First-principles data

TiAgZnAl [F-43m] by rev-vdW-DF2 => cell volume per atom 16 Å^3/atom
In2C3N6 [R32] by r²SCAN => average high-frequency dielectric constant 3.917, direction-averaged n(0) 1.979, linear birefringence (e-ray index minus o-ray index) 0.606